With vdW-DF-cx, we obtain for a free-standing 2D crystal of NbS2 (bilayer, 180° twist, S above a hollow site) an electron work function of 6.22 eV. Calculations on a free-standing 2D crystal of TaS2 (untwisted bilayer, S facing a hollow of the other layer) with optB88-vdW yield an electron work function of 6.09 eV. With r2SCAN+rVV10, we obtain for a free-standing 2D crystal of C (2L, parallel orientation, C eclipsing C) (remark: doubtful) an electron work function of 4.30 eV. With DFT (r2SCAN), we obtain for a free-standing 2D crystal of NbSe2 (bilayer, 180° twist, Se above a hollow site) an electron work function of 5.72 eV. With PBE+D3(BJ), we obtain for a free-standing 2D crystal of In2GaSe4 (180°-twisted bilayer, Se-on-Se stacking) (remark: doubtful) an electron work function of 4.12 eV. Calculations on a free-standing 2D crystal of VS2 with DFT-LDA (remark: doubtful) yield an electron work function of 6.24 eV. Calculations on a free-standing 2D crystal of HfSTe (bilayer, 180° twist, S on top of Te) with SCAN (remark: doubtful) yield an electron work function of 4.72 eV. Calculations on a free-standing 2D crystal of TiSe2 (parallel-stacked bilayer with Se directly above non-interfacial Se) with DFT-LDA (remark: doubtful) yield an electron work function of 5.62 eV.